Computed values

With r2SCAN meta-GGA, we obtain for a free-standing 1.02 nm diameter [100] nanowire of TiSi (Pnma) (36 atoms per repeat, as Ti18Si18) (remark: magnetic here, unlike the bulk, perhaps spuriously) an average change in bond distances from the unrelaxed bulk cut to the optimized geometry of -0.8 % and a maximum wire width measured from nucleus to nucleus of 9.2 Å. With r2SCAN meta-GGA, we obtain for a freestanding [100]-oriented nanowire, 0.62 nm in diameter, of cubic tantalum monocarbide (No. 225) (12-atom Ta6C6 repeat unit) an average change in bond distances from the unrelaxed bulk cut to the optimized geometry of -1.7 % and a maximum wire width measured from nucleus to nucleus of 5.0 Å. Calculations on a freestanding [110]-oriented nanowire, 0.79 nm in diameter, of tetragonal HfAl3 (No. 139) (Al3Ti-type (D022), 16 atoms per axial period, composition Al12Hf4) with r2SCAN meta-GGA (remark: magnetic here, unlike the bulk, perhaps spuriously) yield an average change in bond distances from the unrelaxed bulk cut to the optimized geometry of -2.6 % and a maximum wire width measured from nucleus to nucleus of 6.3 Å. With r2SCAN meta-GGA, we obtain for a freestanding [10-10]-oriented nanowire, 0.99 nm in diameter, of trigonal Al3Cu2 (No. 164) (38-atom Al22Cu16 repeat unit) (remark: magnetic here, unlike the bulk, perhaps spuriously) an average change in bond distances from the unrelaxed bulk cut to the optimized geometry of -0.8 % and a maximum wire width measured from nucleus to nucleus of 9.4 Å. Calculations on a freestanding [111]-oriented nanowire, 0.42 nm in diameter, of cubic AlMo3 (No. 223) (8-atom Al2Mo6 repeat unit) with r2SCAN meta-GGA (remark: partly reconstructed from the ideal cut; magnetic here, unlike the bulk, perhaps spuriously) yield an average change in bond distances from the unrelaxed bulk cut to the optimized geometry of -3.4 %. With r2SCAN meta-GGA, we obtain for a freestanding [110]-oriented nanowire, 1.19 nm in diameter, of cubic ScAl2 (No. 227) (33-atom Al22Sc11 repeat unit) (remark: magnetic here, unlike the bulk, perhaps spuriously) an average change in bond distances from the unrelaxed bulk cut to the optimized geometry of -0.8 % and a maximum wire width measured from nucleus to nucleus of 11.2 Å. With r2SCAN meta-GGA, we obtain for a free-standing 1.66 nm diameter [10-10] nanowire of MoP (P-6m2) (84 atoms per repeat, as Mo42P42) (remark: magnetic here, unlike the bulk, perhaps spuriously) an average change in bond distances from the unrelaxed bulk cut to the optimized geometry of -0.6 % and a maximum wire width measured from nucleus to nucleus of 16.1 Å.